{"formula": "Ni2CuAl3", "sg": "P4/mmm", "case": "(110) surface, 6.1 Å film", "xc": "DFT-HSE06", "calculated E_g [eV]": 0.00}
{"formula": "Ca3RhIn3Ge2", "sg": "P-62m", "case": "(10-10) surface, 12.7 Å film", "xc": "DFT-PBEsol", "calculated E_g [eV]": 0.00}
{"formula": "Sc3IrGa2Al3", "case": "(10-10) film, film thickness ~12 Å, plane indexed on the ordered lattice, In replacing the outermost Ga atoms", "xc": "DFT-HSE06", "calculated E_g [eV]": 0.00}
{"formula": "LuTaN2O", "sg": "Fmmm", "xc": "DFT-r2SCAN", "calculated E_g [eV]": 1.16}
{"formula": "CdIn4Sb4Se", "sg": "Cm, monoclinic", "xc": "optPBE-vdW", "calculated E_g [eV]": 0.00}
{"formula": "La4CoTe2", "sg": "I4/mmm, tetragonal", "case": "(100)-oriented surface, 7.3 Å slab", "xc": "DFT-r2SCAN", "calculated E_g [eV]": 0.00}
{"formula": "SrPt2CuGa", "sg": "I-4m2", "case": "(100) surface, 8.3 Å film", "xc": "HISS", "calculated E_g [eV]": 0.00}
{"formula": "ordered Rb0.5Li0.5Cl", "sg": "Cmcm, orthorhombic", "case": "(100)-oriented surface, 8.2 Å slab", "xc": "DFT-HSE06", "calculated E_g [eV]": 5.88}